A $\mathrm{I_{i}}$ center in AlNi$_{3}$ (space group Pm$\bar{3}$m) (another low site, I takes a site of Al and pushes that atom out, I next to 11 Ni, one Al atom moved from its own site to a site of Ni, host Ni displaced off the lattice sites, 0.32 Å from the nearest ideal Al site) was studied in r2SCAN meta-GGA (remark: run without spin, though r2SCAN would give the crystal moments), where its lowest of the three local vibrational mode energies of I (host atoms fixed) equals 18 meV, its I LVM energy (middle of 3 modes, fixed host) equals 19 meV and its highest vibrational mode energy ħω of I (host atoms fixed) equals 27 meV.